Calculated properties

1. hexagonal CdTe, substitutional vanadium on the Cd site, sublattice concentration 1/18: PBEsol+DMFT largest lasting moment of a d shell in the paramagnet 2.990 μB, largest instantaneous moment of a d shell 3.114 μB
2. SrGa6 (P4/nbm, No. 125), (101) surface plane, 11.9 Å thick: vdW-DF-C09 (remark: doubtful: it includes the strain energy of another functional's geometry) surface energy 0.92 J/m²
3. Ca2Ir2GaSi (P4mm, No. 99): DFT (PBEsol) bulk modulus 77 GPa
4. Zn7S5Te2 (Cm, No. 8), I_Te (site 2 of 2), x_I = 16.7%: hybrid DFT (HSE06) calculated widest gap near the Fermi level 1.909 eV, calculated gap between filled and empty levels 0.000 eV
5. SnMoPtSe6 (Cm, No. 8): r²SCAN+rVV10 volume 23.4 Å³ per atom
6. NiPdAuZn3 (I4/mmm, No. 139): DFT (r2SCAN) density of states within about 0.4 eV of the Fermi level 0.317 states/eV per atom, shear modulus (Hill average) 47.90 GPa, Young's modulus (Hill average) 130.2 GPa, Poisson's ratio (Hill average) 0.359, longitudinal speed of sound in a polycrystal 4.398 km/s, transverse speed of sound in a polycrystal 2.061 km/s
7. IrGe4 (P3121), Mg substituting for Ge (site 2 of 3), 1 in 24: DFT (r2SCAN) lattice constant a 6.234 Å, lattice constant c 7.850 Å, mean distance from the doped site to its 4 nearest neighbours 2.703 Å, change in volume per atom 0.810 %
8. V5Mo4Rh (P4/mmm, No. 123), (110) surface plane, 6.4 Å thick: HSE12 work function 4.81 eV
9. Fr3IrF6 (Fm-3m, No. 225), (110) surface plane, 10.2 Å thick: hybrid DFT (HSE06) ionization energy 4.59 eV
10. HfNi2As2 (P-3m1, No. 164), Hf_Ni⁰, 30-atom supercell: OFR2 density of states within about 0.4 eV of the Fermi level 0.497 states/eV per atom
11. ordered Mg0.5Zn0.5Rh (P4/mmm, No. 123), Mg_Zn⁰, 32-atom supercell: hybrid DFT (HSE06) density of states within about 0.4 eV of the Fermi level 0.372 states/eV per atom
12. SrPtAuAl5 (Imm2), (100) surface, 4.1 Å film: r²SCAN+D3(BJ)-ATM work function 3.78 eV
13. Y2ZnO4 (C2/m, No. 12), Hf_Y (site 2 of 2), sublattice concentration 1/8: DFT (r2SCAN) net spin moment of the cell 1 μB, largest spin moment on one atom 0.055 μB
14. HfTiVTa2C5 (Pm, No. 6): r²SCAN+SOC density of states within about 0.4 eV of the Fermi level 0.312 states/eV per atom
15. Hf2ZnIn (P4/mmm, No. 123), (110) surface plane, 10.7 Å thick: DFT (r2SCAN) work function 4.05 eV
16. InSbTe2, Se_Te (5-fold site) in a sheet, sublattice concentration 1/16: WC (remark: doubtful) work function 4.04 eV